Calculated properties

| Compound | Space group | System | Method | Remark | Result |
|---|---|---|---|---|---|
| ScNi | Pm-3m | - | PBEsol+DMFT | - | largest lasting magnetic moment of any d shell in the paramagnetic regime 0.058 μB; maximum equal-time d-shell moment 1.006 μB; mass enhancement factor 1.150 |
| LiCu2Pd2In | P-4m2 | 2 + 2 superlattice | r2SCAN | - | D(E) averaged from about 0.4 eV below to about 0.4 eV above E_F 0.353 states/eV per atom |
| Ti2Nb2MoCo3 | P4/mmm | 4 + 4 superlattice | PBEsol | - | formation energy -0.2 eV/atom |
| rhombohedral potassium niobate | - | - | r2SCAN | doubtful | harmonic average of the effective mass of holes over crystal directions 1.691 m₀ |
| CaMg2InO | P4/mmm | - | r2SCAN | - | atomic volume 19 Å³ per atom |
| SrNiCuAu | Pc | 2 + 2 superlattice | vdW-DF | doubtful: it includes the strain energy of another functional's geometry | formation energy -0.2 eV/atom |
| La4Se3S3 | P-1 | 2 + 2 superlattice | TPSSh | - | median energy of optical transitions 5.439 eV |
| CsScO2 | R-3m | - | HISS | - | atomic volume 16 Å³ per atom |
| hafnium ditelluride | P6_3mc | - | MACE-MPA-0 (machine-learned potential) | - | formation energy -0.9 eV/atom |
| Na2NbCl2Br4 | C2/m | - | MVS | - | theoretical band gap E_g 0.0 eV |
| MoTaO4 | P2/m | - | r²SCAN+D3(BJ) | - | harmonic average of the effective mass of holes over crystal directions 1.303 m₀; maximum local spin moment 2.449 μB |
| Ni3Cu | Imm2 | - | PBEsol | - | lattice parameter a 2.456 angstrom; length of lattice vector b 8.079 angstrom; unit cell dimension c 4.278 angstrom; calculated density 9.377 g/cc; mean NN distance 2.452 angstrom; average distance between Ni and its 12 nearest neighbours 2.466 angstrom |
| HfVS4 | P-3m1 | - | PBEsol | - | D(E) averaged from about 0.4 eV below to about 0.4 eV above E_F 0.418 states/eV per atom; degree of spin polarisation around E_F 79.39 %; maximum local spin moment 1.414 μB |
| LaGaSe2 | Pmn2_1 | - | PBEsol | - | formation energy -1.4 eV/atom |
| Ti2Nb2C3 | C2/m | - | r2SCAN | - | average distance between Nb and its 4 nearest neighbours 2.173 angstrom |
| TiNbBi | P4/nmm | - | HSE06 | doubtful: the average over energy may be far from the value at the Fermi level itself, and can even change the other way | D(E) averaged from about 0.4 eV below to about 0.4 eV above E_F 0.420 states/eV per atom |